Calculated properties

bare Al(111) facet, reaction InMe3 → InMe2* + Me* (dissociative adsorption), 1.10 nm² surface cell
functional: r²SCAN+rVV10
d(In–C) at the TS (bond cleaved): 2.29 Å
lower bound on the magnitude of the imaginary frequency at the transition state: 122 cm⁻¹